{"compound": "L12 Ni3V", "method": "HSE06", "magnetization M [μB/atom]": 0.30}
{"compound": "TaSn2Se6", "space_group": "C2/m", "system": "sheet, 1 layer", "method": "rVV10", "cleavage energy [J/m^2]": 0.37}